Simulation summary

At the r2SCAN+rVV10 level, a freestanding (100)-oriented antipolar Pbca HfO2 thin film with a thickness of 5 cation layers (indexed with a = 10.0 Å, b = 5.2 Å, c = 5.0 Å, no adsorbates) (remark: not checked against measurements) shows a tensile surface stress along the 5.04 Å in-plane lattice vector (compression negative) of 1.00 N/m, a surface stress component perpendicular to the 5.04 Å axis (positive in tension) of 1.59 N/m and an absolute off-diagonal component of the surface stress tensor, with one axis along the 5.04 Å cell edge of 2.40 N/m.

According to r2SCAN+rVV10, a freestanding Hf0.5Zr0.5O2 membrane with (100) faces and 6 cation layers, derived from the polar oIII polymorph (Pca2_1) (c-axis polarization, alternating hafnium and zirconium planes, HF uptake of 2 per 26 Å² per side) (remark: not checked against measurements) has a tensile surface stress along the 5.04 Å in-plane lattice vector (compression negative) of 0.07 N/m, a surface stress component perpendicular to the 5.04 Å axis (positive in tension) of -1.80 N/m and an absolute off-diagonal component of the surface stress tensor, with one axis along the 5.04 Å cell edge of 0.54 N/m.